DFT results

crystal, symmetry, theory, remark, "E_mix (ref. SrAuSb and CaAuSb, both P-6m2) [meV per atom]"
strontium calcium gold antimonide (SrCaAu2Sb2), Cm, HSE06, doubtful: the cell and its end members may not have kept one structure, 6.069
Sr3CaAu4Sb4, Fmm2, PET-OMAD-S (machine-learned potential), doubtful: the cell and its end members may not have kept one structure, 4.933